rev-vdW-DF2 predicts that C absorbed interstitially just under the Al-terminated Al3Ta(110) surface (1.4 C atoms/nm², most stable site up to 2.15 Å deep) has a lowest of the three C normal-mode frequencies in a rigid host of 453 cm^-1, a middle of the three vibrational frequencies of C (host atoms fixed) of 553 cm^-1 and a C vib. freq. (fixed host, max. of 3 modes) of 760 cm^-1.